First-principles data

Compound, Symmetry, System, Method, Shortest P-W interatomic distance [angstrom], Shortest P-Si interatomic distance [angstrom], d(P–V_Si) with the vacancy at the nearest ideal Si site [angstrom]
WSi2, I4/mmm, "P trapped at a vacancy of Si, P next to 5 W and 9 Si", r²SCAN, 2.56, 2.59, 0.03